compound & symmetry & system & method & calculated band gap [eV] & measured \\
\hline
PrMnSi & P4/nmm & using the PrRhSi cell parameters & HSE06 & 0.00 & - \\
In2AlSb3 & P3m1 & using the In2GaSb3 cell parameters & HSE12 & 1.13 & - \\
Ir2CuAl4 & R-3m & +0.75% shear strain between [1-100] and [11-20] & GGA-PBEsol & 0.00 & - \\
CTiV & P-3m1 & (2,2) superlattice & HSE06 & 0.00 & - \\
TaV4 & I4/m & - & HSE06 & 0.00 & - \\
BeZnI2Br2 & C2 & - & HSE06+D3 & 4.78 & - \\
WCoPt & Imm2 & +2% uniaxial strain along [010] & HSE06 & 0.00 & - \\
Be3CdZn2S6 & P3m1 & - & HSE06 & 3.02 & - \\
N3SO2F & Cc & pressurized to 1.5 GPa & r²SCAN+D3(BJ) & 4.84 & - \\
Na2HgSiSSe3 & Cm & - & GGA-PBEsol & 0.58 & - \\
YRuP & P-62m & - & HSE06 & 0.00 & - \\
MoAu6Zn & P4/mmm & - & HSE06 & 0.00 & - \\
RhAsS & P213 & - & HSE06 & 1.95 & RhAsS (phase not stated): band gap 1.2 eV \\
BaSiF6 & R-3m & +2% [0001] uniaxial strain & HISS & 11.31 & - \\
Ca2DyS3 & P-3m1 & - & GGA-PBEsol & 0.00 & - \\
Ga3B4P7 & I-4m2 & at 3 GPa & DD-r²SCANH & 1.07 & - \\
Cs2AgCl & Cmcm & - & HSE06 & 0.00 & - \\
ScMgPt2Al & I-4m2 & - & LDA & 0.00 & - \\
Cd4ZnS3Se2 & Imm2 & - & LDA & 0.78 & - \\
AgAlSe2 & P42/m & - & GW (G0W0@HSE06) & 4.18 & AgAlSe2 (chalcopyrite, I-42d): band gap 2.55 eV \\
LaMgPtGe2 & I-4m2 & using the SrMgPtGe2 cell parameters & optB88-vdW & 0.00 & - \\
MgHfZrAg & P4mm & - & mBEEF & 0.00 & - \\
K2HfI6 & R-3 & - & DD-r²SCANH & 4.14 & - \\
Sb2Se2Te & R3m & +1.2% uniaxial strain along [1-100] & HSE06+D3(BJ) & 0.40 & - \\